Relaxed structures from a DFT study of Si on Ga's site at the Ga core of the 90° Shockley partial in GaSb (F-43m)

They can include metastable forms and reference structures, such as a clean host or a free molecule. Learned potentials proposed many of the starting structures, and made any amorphous part.

The defect in the dipole's cell (Ga287Sb288Si, charge +1), relaxed in r2SCAN:
576
Lattice="21.2393 -21.3152 0.0118 23.7565 21.3152 -0.032 0 0 17.3492" pbc="T T T"
Sb 22.117 -18.205 0.012
Ga 24.592 -17.307 0.012
Sb 24.487 -14.652 0.008
Sb 16.973 -14.636 0.009
Ga 19.483 -13.749 0.013
Ga 26.955 -13.723 0.003
Sb 11.88 -11.102 0.019
Sb 19.444 -11.087 0.009
Sb 26.921 -11.082 0
Ga 21.955 -10.207 0.006
Sb 29.427 -7.57 -0.005
Sb 21.985 -7.547 0.007
Ga 24.494 -6.658 0.003
Ga 31.918 -6.707 0.017
Ga 9.328 -6.637 0.011
Ga 16.989 -6.649 0
Sb 31.965 -4.056 0.016
Sb 24.61 -3.997 0.002
Sb 9.238 -3.946 0.005
Ga 4.148 -3.098 0.015
Ga 19.667 -3.101 0
Ga 27.122 -3.1 -0.006
Sb 20.019 -0.456 0.001
Ga 1.223 0.452 0.034
Sb 22.86 3.108 -0.002
Sb 38.349 3.062 0.004
Sb 15.522 3.245 0.002
Ga 25.384 4.015 -0.004
Ga 40.844 4.019 -0.011
Ga 18.004 4.06 0.003
Sb 33.096 6.6 0.022
Sb 18.069 6.691 0.006
Sb 25.504 6.672 -0.002
Ga 35.627 7.516 -0.007
Ga 20.554 7.567 -0.003
Ga 28.027 7.553 0.001
Sb 13.125 10.178 -0.016
Sb 20.576 10.213 0.002
Sb 28.069 10.219 -0.003
Ga 15.609 11.043 0.026
Ga 23.062 11.11 -0.008
Ga 30.588 11.105 0.01
Sb 23.024 13.765 -0.011
Sb 30.564 13.783 -0.008
Ga 18.054 14.572 -0.015
Ga 25.515 14.658 -0.014
Sb 25.411 17.314 -0.021
Ga 20.402 18.182 -0.017
Sb 3.768 -0.446 0.101
Ga 8.595 0.406 0.085
Ga 33.073 3.906 0.069
Sb 15.583 13.679 0.067
Ga 34.465 -3.266 0.189
Ga 14.968 0.69 0.341
Sb 34.985 -0.686 0.696
Ga 12.694 0.651 1.362
Sb 37.623 -0.658 1.918
Sb 13.195 -3.845 1.974
Sb 11.877 3.139 2.023
Sb 30.627 -11.104 2.145
Ga 13.151 -6.566 2.072
Ga 15.875 -3.013 2.118
Sb 31.103 -0.502 2.122
Ga 26.283 0.46 2.093
Ga 42.509 0.474 2.139
Ga 7.032 4.047 2.122
Ga 14.286 4.144 2.137
Ga 9.417 7.585 2.099
Sb 21.654 17.289 2.149
Ga 24.121 18.196 2.145
Sb 18.386 -18.19 2.178
Ga 20.876 -17.291 2.182
Sb 20.751 -14.639 2.177
Sb 28.191 -14.629 2.152
Ga 15.656 -13.796 2.179
Ga 23.244 -13.755 2.174
Sb 15.651 -11.106 2.171
Sb 23.201 -11.1 2.171
Ga 33.126 -10.291 2.16
Ga 10.619 -10.179 2.192
Ga 18.176 -10.209 2.179
Ga 25.692 -10.207 2.172
Sb 33.113 -7.666 2.165
Sb 25.715 -7.555 2.17
Sb 10.625 -7.477 2.186
Sb 18.213 -7.534 2.187
Ga 20.743 -6.658 2.177
Ga 28.21 -6.678 2.162
Sb 5.47 -3.967 2.183
Sb 20.865 -3.995 2.184
Sb 28.302 -4.022 2.163
Ga 38.004 -3.273 2.168
Ga 30.796 -3.16 2.187
Ga 23.395 -3.093 2.168
Sb 16.425 -0.409 2.245
Sb 23.732 -0.444 2.151
Ga 18.924 0.457 2.202
Sb 4.593 3.104 2.17
Sb 19.156 3.11 2.174
Sb 26.638 3.106 2.152
Ga 36.933 3.856 2.166
Ga 21.653 4.007 2.17
Ga 29.208 3.966 2.16
Sb 29.295 6.641 2.162
Sb 36.884 6.567 2.155
Sb 21.767 6.661 2.167
Sb 14.351 6.753 2.171
Ga 31.839 7.5 2.204
Ga 16.847 7.559 2.176
Ga 24.265 7.565 2.166
Sb 16.854 10.191 2.189
Sb 24.307 10.224 2.164
Sb 31.865 10.197 2.178
Ga 19.33 11.087 2.17
Ga 26.811 11.118 2.163
Sb 19.291 13.733 2.169
Sb 26.79 13.782 2.158
Ga 21.764 14.636 2.159
Ga 29.298 14.683 2.166
Sb 23.772 20.854 2.158
Ga 35.588 -6.819 2.276
Ga 7.973 -3.001 2.252
Ga 5.076 0.463 2.25
Sb 34.287 3.006 2.291
Sb 35.56 -4.188 2.377
Sb 7.675 -0.348 2.43
Ga 33.549 0.44 2.612
Sb 12.677 -0.375 3.888
Ga 12.047 -2.954 4.226
Sb 41.226 -0.463 4.244
Ga 29.872 0.445 4.242
Ga 38.651 0.45 4.2
Ga 10.673 4.103 4.226
Sb 22.126 -18.201 4.349
Sb 24.48 -14.654 4.344
Sb 16.969 -14.649 4.342
Ga 19.481 -13.759 4.343
Ga 26.96 -13.771 4.337
Sb 19.446 -11.098 4.342
Sb 26.907 -11.126 4.336
Ga 29.389 -10.258 4.321
Ga 14.387 -10.151 4.321
Ga 21.956 -10.216 4.34
Sb 21.988 -7.557 4.339
Sb 29.381 -7.626 4.331
Sb 14.402 -7.447 4.294
Ga 31.881 -6.854 4.334
Ga 24.492 -6.66 4.336
Ga 16.953 -6.602 4.346
Sb 31.88 -4.237 4.331
Sb 24.607 -4.004 4.332
Ga 4.123 -3.112 4.345
Ga 19.614 -3.08 4.342
Ga 27.113 -3.111 4.328
Sb 27.384 -0.457 4.303
Ga 1.246 0.462 4.326
Sb 15.44 3.104 4.28
Sb 22.872 3.106 4.334
Sb 38.318 3.095 4.319
Sb 8.205 3.23 4.329
Ga 17.928 3.988 4.336
Ga 25.398 4.007 4.324
Ga 40.841 4.006 4.307
Sb 18.038 6.64 4.342
Sb 10.659 6.731 4.25
Sb 25.516 6.671 4.327
Ga 20.527 7.534 4.334
Ga 35.628 7.503 4.334
Ga 13.129 7.6 4.338
Ga 28.039 7.561 4.326
Sb 13.119 10.221 4.341
Sb 20.562 10.185 4.333
Sb 28.087 10.234 4.326
Ga 23.047 11.094 4.333
Ga 30.609 11.14 4.337
Sb 23.013 13.75 4.328
Sb 30.616 13.83 4.328
Ga 18.054 14.595 4.347
Ga 25.502 14.643 4.324
Sb 25.393 17.299 4.312
Ga 20.41 18.2 4.312
Ga 24.601 -17.302 4.353
Sb 11.88 -11.109 4.354
Ga 9.38 -6.506 4.364
Sb 39.218 -4.073 4.361
Sb 17.028 -3.929 4.354
Sb 9.405 -3.794 4.37
Sb 3.756 -0.455 4.352
Sb 19.995 -0.437 4.424
Ga 15.167 0.436 4.4
Ga 22.547 0.456 4.359
Sb 30.435 3.061 4.357
Sb 33.091 6.591 4.405
Ga 15.62 11.031 4.367
Sb 15.604 13.657 4.407
Ga 34.29 -3.293 4.543
Ga 33.056 3.894 4.466
Ga 8.794 0.669 4.703
Sb 33.8 -0.699 5.068
Ga 11.074 0.659 5.703
Sb 31.15 -0.674 6.262
Sb 37.666 -0.505 6.433
Ga 42.49 0.459 6.418
Sb 11.824 3.144 6.375
Ga 9.429 7.569 6.441
Sb 18.359 -18.201 6.513
Ga 20.856 -17.305 6.517
Sb 20.738 -14.648 6.517
Sb 28.188 -14.613 6.523
Ga 23.235 -13.767 6.516
Ga 15.701 -13.737 6.507
Sb 15.669 -11.063 6.489
Sb 23.188 -11.111 6.513
Sb 30.633 -11.109 6.487
Ga 33.118 -10.255 6.522
Ga 10.619 -10.174 6.522
Ga 18.193 -10.192 6.505
Ga 25.68 -10.224 6.503
Sb 25.695 -7.574 6.507
Sb 33.109 -7.629 6.531
Sb 10.631 -7.476 6.523
Sb 18.224 -7.529 6.499
Ga 20.751 -6.655 6.504
Ga 28.19 -6.717 6.503
Ga 13.162 -6.552 6.492
Sb 28.25 -4.073 6.505
Sb 5.424 -4.005 6.508
Sb 20.869 -3.998 6.499
Sb 13.214 -3.861 6.47
Ga 30.74 -3.276 6.48
Ga 37.963 -3.171 6.51
Ga 23.4 -3.1 6.501
Ga 7.911 -3.044 6.514
Sb 23.754 -0.454 6.516
Ga 26.262 0.476 6.494
Sb 4.593 3.116 6.511
Sb 19.129 3.095 6.508
Sb 26.618 3.119 6.504
Ga 14.309 4.008 6.465
Ga 21.64 3.99 6.498
Ga 29.168 4.003 6.496
Ga 37.04 3.988 6.526
Ga 7.038 4.069 6.524
Sb 21.758 6.65 6.502
Sb 14.333 6.655 6.485
Sb 29.28 6.667 6.505
Sb 36.95 6.657 6.501
Ga 16.819 7.526 6.511
Ga 24.261 7.547 6.496
Ga 31.816 7.54 6.54
Sb 16.844 10.167 6.533
Sb 24.3 10.206 6.498
Sb 31.857 10.222 6.514
Ga 19.327 11.059 6.502
Ga 26.804 11.095 6.496
Sb 19.3 13.704 6.499
Sb 26.772 13.757 6.491
Ga 21.763 14.644 6.494
Ga 29.275 14.651 6.491
Sb 21.659 17.302 6.485
Ga 24.131 18.209 6.482
Sb 23.8 20.87 6.462
Ga 35.596 -6.805 6.581
Sb 35.568 -4.175 6.649
Ga 15.807 -2.999 6.554
Sb 7.332 -0.43 6.614
Ga 4.851 0.456 6.559
Ga 18.684 0.456 6.583
Sb 34.52 3.06 6.636
Sb 16.081 -0.343 6.742
Ga 35.238 0.487 6.945
Sb 11.069 -0.412 8.204
Ga 11.704 -3.003 8.549
Ga 30.137 0.446 8.544
Sb 14.441 -7.513 8.637
Sb 27.551 -0.46 8.596
Sb 41.387 -0.466 8.625
Ga 38.903 0.436 8.552
Sb 30.472 3.089 8.636
Ga 10.687 4.088 8.562
Sb 10.651 6.712 8.609
Ga 13.134 7.555 8.649
Sb 22.117 -18.204 8.687
Ga 24.592 -17.307 8.686
Sb 24.488 -14.651 8.684
Sb 16.97 -14.629 8.684
Ga 19.481 -13.744 8.687
Ga 26.955 -13.722 8.68
Sb 11.879 -11.099 8.693
Sb 19.44 -11.081 8.683
Sb 26.921 -11.081 8.676
Ga 14.401 -10.191 8.666
Ga 21.951 -10.204 8.681
Ga 29.414 -10.218 8.657
Sb 29.427 -7.572 8.671
Sb 21.979 -7.543 8.682
Ga 24.489 -6.658 8.678
Ga 31.918 -6.707 8.692
Ga 9.295 -6.624 8.688
Ga 16.98 -6.643 8.674
Sb 31.965 -4.056 8.691
Sb 39.211 -4.102 8.654
Sb 9.209 -3.96 8.688
Sb 17.099 -3.983 8.668
Sb 24.602 -3.997 8.678
Ga 4.14 -3.1 8.688
Ga 19.652 -3.104 8.675
Ga 27.116 -3.101 8.669
Sb 20.015 -0.459 8.677
Ga 1.224 0.453 8.708
Ga 22.528 0.458 8.659
Sb 8.27 3.109 8.659
Sb 22.856 3.104 8.672
Sb 38.35 3.063 8.679
Sb 15.523 3.238 8.675
Ga 33.072 3.907 8.743
Ga 25.38 4.01 8.671
Ga 40.844 4.024 8.664
Ga 18.002 4.059 8.676
Sb 33.096 6.601 8.697
Sb 18.069 6.69 8.68
Sb 25.499 6.667 8.672
Ga 28.021 7.545 8.676
Ga 35.626 7.52 8.668
Ga 20.553 7.567 8.672
Sb 13.127 10.181 8.658
Sb 20.575 10.212 8.676
Sb 28.06 10.209 8.672
Ga 15.61 11.046 8.7
Ga 23.061 11.109 8.666
Ga 30.576 11.093 8.685
Sb 15.585 13.681 8.742
Sb 23.022 13.764 8.664
Sb 30.55 13.763 8.667
Ga 18.056 14.573 8.659
Ga 25.512 14.656 8.661
Sb 25.405 17.313 8.653
Ga 20.406 18.183 8.657
Sb 3.767 -0.446 8.772
Ga 8.599 0.435 8.751
Ga 34.466 -3.265 8.863
Ga 14.957 0.681 9.013
Sb 34.985 -0.685 9.37
Ga 12.666 0.669 9.997
Sb 37.624 -0.658 10.592
Sb 13.225 -3.861 10.684
Sb 11.883 3.152 10.698
Sb 28.191 -14.627 10.831
Ga 23.244 -13.754 10.848
Sb 15.646 -11.097 10.848
Sb 23.199 -11.099 10.845
Sb 30.63 -11.109 10.823
Ga 33.127 -10.292 10.835
Ga 25.69 -10.207 10.848
Sb 33.114 -7.666 10.84
Sb 25.713 -7.555 10.844
Sb 10.632 -7.47 10.848
Ga 28.208 -6.679 10.836
Ga 13.167 -6.548 10.766
Sb 28.3 -4.022 10.837
Ga 38.005 -3.273 10.842
Ga 23.386 -3.094 10.845
Ga 15.853 -3.039 10.815
Sb 31.103 -0.502 10.796
Sb 23.729 -0.445 10.826
Ga 26.28 0.458 10.768
Ga 42.511 0.475 10.814
Sb 4.592 3.102 10.844
Sb 19.152 3.105 10.848
Sb 26.637 3.105 10.827
Ga 36.933 3.858 10.841
Ga 21.649 4.003 10.844
Ga 29.207 3.965 10.834
Ga 7.029 4.051 10.796
Ga 14.291 4.15 10.806
Sb 29.294 6.64 10.836
Sb 36.884 6.568 10.829
Sb 21.764 6.658 10.842
Sb 14.355 6.758 10.844
Ga 9.421 7.577 10.778
Ga 16.85 7.562 10.849
Ga 24.262 7.562 10.841
Sb 24.303 10.221 10.839
Ga 19.332 11.088 10.845
Ga 26.807 11.114 10.837
Sb 19.292 13.734 10.844
Sb 26.784 13.777 10.833
Ga 21.764 14.637 10.835
Ga 29.289 14.68 10.836
Sb 21.655 17.289 10.825
Ga 24.123 18.197 10.823
Sb 23.773 20.855 10.834
Sb 18.386 -18.189 10.852
Ga 20.876 -17.29 10.856
Sb 20.75 -14.637 10.851
Ga 15.654 -13.789 10.855
Ga 10.618 -10.169 10.864
Ga 18.172 -10.204 10.856
Sb 18.206 -7.53 10.862
Ga 20.736 -6.656 10.854
Sb 5.448 -3.971 10.864
Sb 20.853 -3.993 10.863
Ga 30.795 -3.16 10.862
Ga 7.949 -3.02 10.888
Sb 16.419 -0.428 10.914
Ga 5.075 0.46 10.922
Ga 18.911 0.451 10.876
Ga 31.839 7.5 10.879
Sb 16.856 10.193 10.864
Sb 31.865 10.196 10.85
Ga 35.588 -6.818 10.951
Sb 34.287 3.007 10.966
Sb 35.561 -4.188 11.051
Sb 7.666 -0.361 11.082
Ga 33.549 0.44 11.286
Sb 12.685 -0.378 12.526
Ga 12.043 -2.954 12.891
Sb 41.226 -0.464 12.918
Ga 29.872 0.445 12.916
Ga 38.651 0.45 12.875
Ga 10.68 4.085 12.906
Sb 10.662 6.717 12.931
Sb 22.126 -18.201 13.024
Ga 24.602 -17.303 13.025
Sb 24.48 -14.655 13.018
Sb 16.969 -14.649 13.016
Ga 19.481 -13.76 13.018
Ga 26.96 -13.773 13.014
Sb 11.88 -11.111 13.024
Sb 19.446 -11.098 13.015
Sb 26.907 -11.127 13.012
Ga 29.389 -10.259 12.995
Ga 14.387 -10.153 13.009
Ga 21.955 -10.216 13.015
Sb 21.987 -7.557 13.013
Sb 29.381 -7.627 13.004
Sb 14.403 -7.449 12.981
Ga 31.88 -6.855 13.008
Ga 24.491 -6.66 13.011
Ga 16.954 -6.604 13.031
Ga 9.379 -6.508 13.019
Sb 31.88 -4.238 13.005
Sb 39.218 -4.073 13.036
Sb 24.607 -4.004 13.005
Sb 17.024 -3.931 13.044
Sb 9.401 -3.795 13.012
Ga 4.119 -3.114 13.025
Ga 19.611 -3.08 13.031
Ga 27.113 -3.111 13.002
Sb 3.757 -0.456 13.026
Sb 27.384 -0.456 12.978
Ga 1.246 0.462 13.004
Ga 22.545 0.456 13.034
Sb 15.44 3.105 12.95
Sb 22.871 3.106 13.008
Sb 30.434 3.061 13.031
Sb 38.318 3.095 12.993
Sb 8.207 3.222 13
Ga 17.928 3.988 13.009
Ga 25.398 4.007 12.998
Ga 40.84 4.006 12.981
Sb 18.038 6.64 13.016
Sb 25.516 6.671 13.002
Ga 20.527 7.534 13.009
Ga 35.628 7.502 13.009
Ga 13.13 7.596 13.012
Ga 28.039 7.56 13
Sb 13.119 10.218 13.017
Sb 20.561 10.185 13.008
Sb 28.086 10.234 13
Ga 15.62 11.029 13.041
Ga 23.047 11.094 13.008
Ga 30.609 11.139 13.007
Sb 23.012 13.75 13.004
Sb 30.615 13.829 12.997
Ga 18.054 14.594 13.022
Ga 25.501 14.643 12.999
Sb 25.39 17.298 12.995
Ga 20.41 18.2 12.988
Sb 19.992 -0.436 13.098
Ga 15.167 0.437 13.061
Ga 33.056 3.893 13.141
Sb 33.091 6.59 13.079
Sb 15.603 13.656 13.082
Ga 34.289 -3.293 13.216
Ga 8.772 0.654 13.354
Sb 33.801 -0.699 13.742
Ga 11.065 0.636 14.323
Sb 31.15 -0.675 14.936
Ga 7.929 -3.033 15.148
Sb 37.665 -0.507 15.107
Ga 42.489 0.457 15.093
Sb 11.822 3.111 15.064
Ga 14.306 3.997 15.138
Ga 9.429 7.565 15.115
Sb 23.798 20.87 15.138
Sb 18.358 -18.203 15.187
Ga 20.856 -17.306 15.191
Sb 20.738 -14.65 15.191
Sb 28.19 -14.622 15.198
Ga 23.235 -13.768 15.19
Ga 15.703 -13.744 15.184
Sb 15.674 -11.072 15.167
Sb 23.189 -11.112 15.187
Sb 30.632 -11.113 15.161
Ga 33.117 -10.257 15.196
Ga 10.62 -10.187 15.194
Ga 18.197 -10.198 15.182
Ga 25.68 -10.224 15.177
Sb 25.697 -7.574 15.181
Sb 33.108 -7.631 15.205
Sb 10.625 -7.488 15.183
Sb 18.231 -7.534 15.176
Ga 20.756 -6.658 15.181
Ga 28.19 -6.716 15.175
Ga 13.149 -6.572 15.183
Sb 28.252 -4.072 15.178
Sb 5.438 -4.004 15.188
Sb 20.879 -4 15.175
Sb 13.18 -3.852 15.178
Ga 30.742 -3.276 15.154
Ga 37.962 -3.172 15.184
Ga 23.408 -3.1 15.177
Sb 23.756 -0.453 15.19
Ga 4.846 0.457 15.235
Ga 26.264 0.477 15.168
Sb 4.593 3.116 15.186
Sb 19.13 3.099 15.182
Sb 26.619 3.121 15.178
Ga 21.643 3.992 15.173
Ga 29.169 4.004 15.171
Ga 37.039 3.986 15.2
Ga 7.043 4.057 15.199
Sb 14.329 6.647 15.159
Sb 21.76 6.652 15.177
Sb 29.28 6.668 15.179
Sb 36.95 6.655 15.175
Ga 16.816 7.521 15.185
Ga 24.263 7.549 15.171
Ga 31.816 7.539 15.215
Sb 16.842 10.163 15.207
Sb 24.303 10.209 15.173
Sb 31.856 10.221 15.186
Ga 19.325 11.056 15.177
Ga 26.808 11.097 15.17
Sb 19.299 13.702 15.175
Sb 26.777 13.76 15.166
Ga 21.762 14.642 15.17
Ga 29.281 14.653 15.16
Sb 21.657 17.301 15.162
Ga 24.127 18.208 15.16
Ga 35.595 -6.807 15.255
Sb 35.566 -4.176 15.323
Ga 15.817 -2.979 15.251
Sb 7.333 -0.431 15.286
Ga 18.689 0.46 15.257
Sb 34.52 3.059 15.31
Sb 16.078 -0.327 15.414
Ga 35.237 0.486 15.62
Sb 11.108 -0.442 16.876
Si 11.696 -3.006 17.223
Ga 30.139 0.447 17.218
Ga 38.901 0.434 17.227
Ga 10.687 4.085 17.239
Ga 14.404 -10.204 17.341
Ga 29.413 -10.215 17.329
Sb 14.449 -7.522 17.312
Sb 39.208 -4.103 17.329
Sb 17.113 -3.987 17.341
Sb 27.553 -0.459 17.27
Sb 41.385 -0.467 17.3
Ga 22.533 0.461 17.333
Sb 8.277 3.092 17.336
Sb 30.473 3.09 17.31
Sb 10.649 6.709 17.284
Ga 13.134 7.551 17.324
